DFT results

- potassium palladium sulfide (K2PdS2) [Immm, No. 71], (100) face, t_film = 10.8 Å: DFT-LDA (remark: doubtful: it includes the strain energy of another functional's geometry) surface energy 0.96 J/m²
- Si7C5 [Pm, No. 6], neutral silicon vacancy (site 7 of 7), 24-atom supercell: hybrid DFT (HSE06) density of states within about 0.4 eV of the Fermi level 0.112 states/eV per atom
- Pb3Sn2S4Se(110) [I4mm, No. 107], t_film = 11.7 Å: HISS electron affinity 3.03 eV
- Ca-Pd-Ag compound Ca5PdAg4 [P4/mmm, No. 123]: PET-OMAD-S (machine-learned potential) elastic constant C44 24.81 GPa, Poisson's ratio (Hill average) 0.297, longitudinal speed of sound in a polycrystal 3.711 km/s, transverse speed of sound in a polycrystal 1.995 km/s, elastic Debye temperature 231.7 K
- NbTi2Si3C6 [P3m1], neutral Nb-on-Si antisite (site 1 of 3), 48-atom cell: DFT (r2SCAN) mean outward shift of the defect site's first shell of neighbours 0.112 Å, largest shift of a host atom 0.114 Å
- ordered Cd0.6Zn0.4S, (100) slab, approximately 8 Å thick, {110} in cubic notation, with oxygen replacing the outermost sulfur: DFT (PBEsol) electron affinity 4.68 eV
- scandium niobium boride (ScNb2B4) [Immm, No. 71], (010) face, t_film = 6.7 Å: DFT (r2SCAN) density of states within about 0.2 eV of the Fermi level 0.633 states/eV per atom
- W-Co-Ni compound WCo2Ni [I-4m2, No. 119], (100) face, t_film = 5.3 Å: DFT (r2SCAN) (remark: doubtful) mean distance to the nearest neighbour 2.457 Å, distance between the film's outermost nuclei 3.730 Å, shortest distance between two atoms 2.412 Å
- thallium cadmium antimonide (TlCdSb) [Pnma, No. 62], (010) face, t_film = 7.4 Å: hybrid DFT (HSE06) electron affinity 3.85 eV
- magnesium hafnium sulfide (MgHf4S8) [C2/m, No. 12], neutral magnesium-on-hafnium antisite (site 1 of 2), 26-atom supercell: mTASK density of states within about 0.4 eV of the Fermi level 0.265 states/eV per atom
- Ca-Pd-Cu-Al compound Ca2PdCuAl4 [Amm2, No. 38]: r²SCAN+SOC (remark: doubtful: it includes the strain energy of another functional's geometry) formation energy -0.54 eV per atom
- Sr2CaMg3, (110) film, about 9 Å thick (on the ordered crystal's own axes): hybrid DFT (HSE06) density of states within about 0.2 eV of the Fermi level 0.773 states/eV per atom
- VMoO5 [P4/n], W substituting for Mo, 1 in 4: OFR2 (remark: doubtful: it includes the strain energy of another functional's geometry) substitution energy -0.34 eV
- gold tantalum selenide (Au3TaSe4) [P-43m, No. 215]: hybrid DFT (HSE06) bulk modulus 31 GPa
- Mg-W-Pt compound Mg3WPt12 [P4/mmm, No. 123], neutral platinum vacancy (site 5 of 5), 32-atom supercell: hybrid DFT (HSE06) density of states within about 0.4 eV of the Fermi level 0.511 states/eV per atom
- Ti-Rh compound Ti4Rh3 [R-3, No. 148], neutral rhodium-on-titanium antisite (next to 7 Rh and 1 Ti), 28-atom cell, Rh-rich growth conditions: DFT (r2SCAN) formation energy -1.22 eV
- lanthanum hydride (La2H5) [I41/amd, No. 141], (110) face, t_film = 9.7 Å: DFT-LDA density of states within about 0.2 eV of the Fermi level 0.265 states/eV per atom
- barium gold indium germanide (BaAuIn2Ge) [I4mm, No. 107], cadmium substitutional on indium, substituted fraction x = 1/10: mBEEF (remark: doubtful: it includes the strain energy of another functional's geometry) substitution energy 0.23 eV
- Gd-Ni-Pd-In compound GdNiPd3In [R3m, No. 160]: DFT (PBEsol) formation energy -0.61 eV per atom
- ordered W0.125Mo0.875 [R-3m, No. 166], manganese substitutional on molybdenum (site 1 of 3), substituted fraction x = 1/28: SevenNet-0 (machine-learned potential) substitution energy -0.07 eV
- gold indium antimonide (Au3InSb2) [I4/mmm, No. 139], (110) face, t_film = 8.4 Å: DFT-LDA (remark: doubtful: it includes the strain energy of another functional's geometry) surface energy 0.70 J/m²
- scandium tantalate (ScTaO4) [P2/m, No. 10], 2D form, 1 monolayer: HSE06+BSE binding energy of the lowest direct exciton 1.794 eV, energy of the lowest bright exciton 3.745 eV
- ordered Ga0.375Al0.625As [Pm, No. 6], neutral arsenic-on-gallium antisite (site 2 of 3), 64-atom cell, μi = μi(pure element): hybrid DFT (HSE06) (remark: doubtful: it includes the strain energy of another functional's geometry) formation energy 2.47 eV
- Pd6ZnSi [I4/mmm]: DFT (r2SCAN) volume 14.2 Å³ per atom